DFT results

β-Si3N4(0001) surface with 6.0 NH2 and 6.0 NH groups per nm², Cl atom (bonded to Nb; accepting 2 H bonds from N; one of 5 alike) of intact adsorbed NbCl5, at a coverage of 0.67/nm² by PBEsol ΔSCF on r2SCAN+rVV10 geometries (remark: not checked against measurements; less sure, as electrons probably drifted into a level that the hole pulls down) -> core-level Cl 2p3/2 binding-energy shift (relative to Cl bonded to Nb in gaseous NbCl5, a mean over 5 such atoms) -2.84 eV
dehydrated a-SiO2 (strained, exposed Si sites, 1.4 free OH nm⁻²), Cl atom (in Cl5Ta; bonded to Ta, and to Si of the surface) of reacted TaCl5 (inserted into a surface Si-O bond), at a coverage of 0.69/nm² by HSE06 ΔSCF on r2SCAN+rVV10 geometries (remark: not checked against measurements; one small patch, and a learned potential made the glass; the surface is metastable, as it has a lower form; other products may be lower) -> core-level Cl 2p3/2 binding-energy shift (relative to Cl bonded to Ta in gaseous TaCl5, a mean over 5 such atoms) 0.17 eV
bare (-111) surface of monoclinic HfO2, Cl atom (bonded to Hf of the surface) of the adsorbed product of the step SiCl3* → SiCl2* + Cl* (earlier: Si2Cl6 dissociates at its bond to SiCl3; SiCl3 = trichlorosilyl), at a coverage of 0.76/nm² by r2SCAN ΔSCF on r2SCAN+rVV10 geometries (remark: not checked against measurements; the product may have lower forms) -> core-level Cl 2p3/2 binding-energy shift (relative to Cl bonded to Si in gaseous Si2Cl6) -3.37 eV, initial-state part of the Cl 2p3/2 shift (relative to Cl bonded to Si in gaseous Si2Cl6) -1.99 eV, final-state (screening) part of the Cl 2p3/2 shift (relative to Cl bonded to Si in gaseous Si2Cl6) -1.38 eV
NiSi(010) (clean surface, Pnma indexing, b = shortest axis), Cl atom (bonded to In, and to Ni of the surface) of intact adsorbed InCl3, at a coverage of 0.89/nm² by PBEsol ΔSCF on r2SCAN+rVV10 geometries (remark: not checked against measurements; the thin slab distorts; the surface is metastable, as it has a lower form; partly dissociated, with a bond stretched by over 18%; at best metastable, as a reacted form is lower) -> core-level Cl 2p3/2 binding-energy shift (relative to Cl bonded to In in gaseous InCl3, after adding the adsorbate-free surface's work function) -2.94 eV
Ir(111) surface with a 1/4 ML (2×2) oxygen overlayer in fcc hollow sites, Cl atom (in Cl4Mo; bonded to Mo, and to Ir of the surface; Cl-Mo 2.81 Å, Cl-surface Ir 2.40 Å) of reacted MoCl5 (split into Cl4Mo (on Ir and O) and Cl (on Ir)), at a coverage of 0.98/nm² by RPBE ΔSCF on r2SCAN+rVV10 geometries (remark: not checked against measurements; other products may be lower) -> core-level Cl 2p3/2 binding-energy shift (relative to Cl bonded to H in gaseous HCl, after adding the adsorbate-free surface's work function) -4.32 eV
clean Co(0001) surface, Cl atom (in Cl4W; bonded to W, and to 2 Co of the surface; Cl-W 2.40 Å, Cl-surface Co 2.53 to 2.61 Å) of reacted WCl6 (split into Cl4W (on Co) and 2 × Cl (on Co)), at a coverage of 1.19/nm² by PBEsol ΔSCF on r2SCAN+rVV10 geometries (remark: not checked against measurements; other products may be lower) -> core-level Cl 2p3/2 binding-energy shift (relative to Cl bonded to W in gaseous WCl6, after adding the adsorbate-free surface's work function) -1.67 eV
clean Ru(0001) surface, Cl atom (bonded to P, and to Ru of the surface; one of 2 alike) of intact adsorbed PCl3, at a coverage of 0.99/nm² by r2SCAN ΔSCF on r2SCAN+rVV10 geometries (remark: not checked against measurements; at best metastable, as a reacted form is lower) -> core-level Cl 2p3/2 binding-energy shift (relative to Cl bonded to P in gaseous PCl3, after adding the adsorbate-free surface's work function) -2.36 eV, initial-state part of the Cl 2p3/2 shift (relative to Cl bonded to P in gaseous PCl3, after adding the adsorbate-free surface's work function) 0.80 eV, final-state (screening) part of the Cl 2p3/2 shift (relative to Cl bonded to P in gaseous PCl3, after adding the adsorbate-free surface's work function) -3.16 eV
clean Rh(111) surface, Cl atom (bonded to P; one of 2 alike) of intact adsorbed PCl3, at a coverage of 1.01/nm² by RPBE ΔSCF on r2SCAN+rVV10 geometries (remark: not checked against measurements; at best metastable, as a reacted form is lower) -> core-level Cl 2p3/2 binding-energy shift (relative to Cl bonded to P in gaseous PCl3, after adding the adsorbate-free surface's work function) -2.20 eV
gaseous aluminium trichloride dimer (Al2Cl6), Cl atom (bonded to Al; one of 4 alike), molecule in vacuo by all-electron r2SCAN ΔSCF on r2SCAN+rVV10 geometries (remark: its lab check passed, but lacked some of these elements) -> core-level Cl 2p3/2 binding-energy shift (relative to Cl bonded to H in gaseous HCl) -1.20 eV
amorphous InGaZnO4 with 6.9 OH per nm², Cl atom (bonded to Ta, and to Zn of the surface) of intact adsorbed TaCl5, coverage 0.86 per nm² by r2SCAN ΔSCF on r2SCAN+rVV10 geometries (remark: not checked against measurements; one small patch, and a learned potential made the glass; the surface is metastable, as it has a lower form; at best metastable, as a reacted form is lower; a bond of the surface opens) -> core-level Cl 2p3/2 binding-energy shift (relative to Cl bonded to Ta in gaseous TaCl5, a mean over 5 such atoms) -2.26 eV, initial-state part of the Cl 2p3/2 shift (relative to Cl bonded to Ta in gaseous TaCl5, a mean over 5 such atoms) -1.23 eV, final-state (screening) part of the Cl 2p3/2 shift (relative to Cl bonded to Ta in gaseous TaCl5, a mean over 5 such atoms) -1.03 eV
bare Ni(111), Cl atom (bonded to 3 Ni of the surface) of the adsorbed product of the step MoCl5 → MoCl4* + Cl*, coverage 1.20 per nm² by r2SCAN ΔSCF on r2SCAN+rVV10 geometries (remark: not checked against measurements; the product may have lower forms) -> core-level Cl 2p3/2 binding-energy shift (relative to Cl bonded to H in gaseous HCl, after adding the adsorbate-free surface's work function) -3.92 eV, initial-state part of the Cl 2p3/2 shift (relative to Cl bonded to H in gaseous HCl, after adding the adsorbate-free surface's work function) 0.46 eV, final-state (screening) part of the Cl 2p3/2 shift (relative to Cl bonded to H in gaseous HCl, after adding the adsorbate-free surface's work function) -4.38 eV
clean Cu(111) surface, Cl atom (bonded to In, and to Cu of the surface; one of 3 alike) of intact adsorbed InCl3, at a coverage of 1.14/nm² by PBEsol ΔSCF on r2SCAN+rVV10 geometries (remark: not checked against measurements; at best metastable, as a reacted form is lower) -> core-level Cl 2p3/2 binding-energy shift (relative to Cl bonded to In in gaseous InCl3, after adding the adsorbate-free surface's work function) -3.19 eV
clean silicon (111) surface with its 2×2 adatom–rest-atom reconstruction, Cl atom (bonded to Si of the surface) of reacted HCl (split into Cl (on Si) and H (on Si)), at a coverage of 0.65/nm² by PBEsol ΔSCF on r2SCAN+rVV10 geometries (remark: not checked against measurements; the real surface's full reconstruction is left out; other products may be lower) -> core-level Cl 2p3/2 binding-energy shift (relative to Cl bonded to H in gaseous HCl) -3.64 eV
clean Al(111) surface, Cl atom (in Cl4Ta; bonded to Ta, and to Al of the surface; one of 2 alike) of the adsorbed product of the step TaCl5 → TaCl4* + Cl*, at a coverage of 0.91/nm² by r2SCAN ΔSCF on r2SCAN+rVV10 geometries (remark: not checked against measurements; the product may have lower forms) -> core-level Cl 2p3/2 binding-energy shift (relative to Cl bonded to Ta in gaseous TaCl5, a mean over 5 such atoms, after adding the adsorbate-free surface's work function) -2.80 eV, initial-state part of the Cl 2p3/2 shift (relative to Cl bonded to Ta in gaseous TaCl5, a mean over 5 such atoms, after adding the adsorbate-free surface's work function) -0.58 eV, final-state (screening) part of the Cl 2p3/2 shift (relative to Cl bonded to Ta in gaseous TaCl5, a mean over 5 such atoms, after adding the adsorbate-free surface's work function) -2.22 eV
bare anatase TiO2(101), Cl atom (bonded to Ti of the surface) of reacted SiCl4 (split into Cl3Si (on O and Ti) and Cl (on Ti)), coverage 0.86 per nm² by r2SCAN ΔSCF on r2SCAN+rVV10 geometries (remark: not checked against measurements; other products may be lower) -> core-level Cl 2p3/2 binding-energy shift (relative to Cl bonded to Si in gaseous SiCl4) -3.56 eV, initial-state part of the Cl 2p3/2 shift (relative to Cl bonded to Si in gaseous SiCl4) -1.53 eV, final-state (screening) part of the Cl 2p3/2 shift (relative to Cl bonded to Si in gaseous SiCl4) -2.03 eV
clean Ta(110) surface, Cl atom (bonded to 3 Ta of the surface; one of 3 alike) of reacted WCl5 (split into ClW (on Ta) and 4 × Cl (on Ta)), at a coverage of 0.81/nm² by r2SCAN ΔSCF on r2SCAN+rVV10 geometries (remark: not checked against measurements; other products may be lower) -> core-level Cl 2p3/2 binding-energy shift (relative to Cl bonded to H in gaseous HCl, after adding the adsorbate-free surface's work function) -2.92 eV, initial-state part of the Cl 2p3/2 shift (relative to Cl bonded to H in gaseous HCl, after adding the adsorbate-free surface's work function) 1.30 eV, final-state (screening) part of the Cl 2p3/2 shift (relative to Cl bonded to H in gaseous HCl, after adding the adsorbate-free surface's work function) -4.22 eV
bare CoSi2(111), ending in a Si-Co-Si trilayer, Cl atom (bonded to Si of the surface) of reacted MoOCl4 (split into Cl2MoO (on Co and Si), Cl (on Si) and Cl (on Co and Si)), coverage 0.91 per nm² by PBEsol ΔSCF on r2SCAN+rVV10 geometries (remark: not checked against measurements; other products may be lower) -> core-level Cl 2p3/2 binding-energy shift (relative to Cl bonded to Mo in gaseous MoOCl4, after adding the adsorbate-free surface's work function) -2.20 eV
pristine GaN(10-10), Cl atom (in Cl4Si2; bonded to Si, and to Ga of the surface; one of 2 alike) of reacted Si2Cl6 (split into Cl4Si2 (on Ga and N) and 2 × Cl (on Ga)), at a coverage of 1.01/nm² by r2SCAN ΔSCF on r2SCAN+rVV10 geometries (remark: not checked against measurements; other products may be lower) -> core-level Cl 2p3/2 binding-energy shift (relative to Cl bonded to Si in gaseous Si2Cl6) -1.16 eV, initial-state part of the Cl 2p3/2 shift (relative to Cl bonded to Si in gaseous Si2Cl6) 0.50 eV, final-state (screening) part of the Cl 2p3/2 shift (relative to Cl bonded to Si in gaseous Si2Cl6) -1.66 eV
hydroxylated monoclinic ZrO2(-111) surface (4.5 bridging OH/nm²), Cl atom (bonded to Zr of the surface; accepting an H bond from O) of reacted HfCp2Cl2 (split into C10H10ClHf (on O) and Cl (on Zr)), at a coverage of 0.75/nm² by r2SCAN ΔSCF on r2SCAN+rVV10 geometries (remark: not checked against measurements; other products may be lower) -> core-level Cl 2p3/2 binding-energy shift (relative to Cl bonded to Hf in gaseous HfCp2Cl2) -1.61 eV, initial-state part of the Cl 2p3/2 shift (relative to Cl bonded to Hf in gaseous HfCp2Cl2) -0.52 eV, final-state (screening) part of the Cl 2p3/2 shift (relative to Cl bonded to Hf in gaseous HfCp2Cl2) -1.09 eV
clean Pd(111) surface, Cl atom (bonded to 3 Pd of the surface; one of 2 alike) of reacted Si2Cl6 (split into Cl3Si (on Pd), 2 × Cl (on Pd) and ClSi (on Pd)), at a coverage of 0.95/nm² by r2SCAN ΔSCF on r2SCAN+rVV10 geometries (remark: not checked against measurements; other products may be lower) -> core-level Cl 2p3/2 binding-energy shift (relative to Cl bonded to Si in gaseous Si2Cl6, after adding the adsorbate-free surface's work function) -3.31 eV, initial-state part of the Cl 2p3/2 shift (relative to Cl bonded to Si in gaseous Si2Cl6, after adding the adsorbate-free surface's work function) 0.08 eV, final-state (screening) part of the Cl 2p3/2 shift (relative to Cl bonded to Si in gaseous Si2Cl6, after adding the adsorbate-free surface's work function) -3.39 eV